{"compound": "monoclinic NaGeSbO5", "space_group": "No. 15", "system": "Al-on-Ge substitution, 1-in-6 replacement", "method": "r2SCAN+D3(BJ)", "ΔE_sub [eV]": -0.94}
{"compound": "monoclinic CuAg2Co2", "space_group": "No. 12", "system": "(001) surface plane, 16.6 Å thin film", "method": "PBEsol+DMFT", "largest long-lived d-shell local moment in the paramagnetic state [Bohr magnetons]": 1.361, "maximum short-time (τ = 0) d-shell moment [Bohr magnetons]": 1.765, "quasiparticle mass renormalization": 3.721}